Computed values

W4Se7Te in P3m1, +1% biaxial strain in the (0001) plane by PBE+D3(BJ) -> volume 20.7 Å³/atom
ordered SnS0.5Se0.5 in P4/nmm, lattice fixed to that of Pb2SSe by r²SCAN (remark: doubtful: a control may not isolate what it is meant to, or may not be quite as described) -> calculated smallest direct gap 0.573 eV
ordered Hg0.5Zn0.5Te in R3m by PET-OMat-S (machine-learned potential) -> volume 33.1 Å³/atom
NbTaCN in Pm, +1% (001) biaxial strain by PBEsol -> volume 11.1 Å³/atom
Ni2PdCo in C2/m by PBE -> volume 12.1 Å³/atom
SrSnO3 in Imma, -0.75% biaxial strain in the (001) plane by PBE+D3(BJ) -> energy relative to the unstrained cell 1.227 meV/atom, mean in-plane stress, positive in tension -1.923 GPa
MoNi in R-3m by PET-OMat-S (machine-learned potential) -> elastic constant C11 248.4 GPa, elastic constant C12 232.6 GPa, elastic constant C13 118.0 GPa, elastic constant C33 363.2 GPa, elastic constant C44 68.50 GPa
CoP4 in Immm, at a pressure of 6 GPa by PBE -> density of states within about 0.2 eV of the Fermi level 0.507 states/eV per atom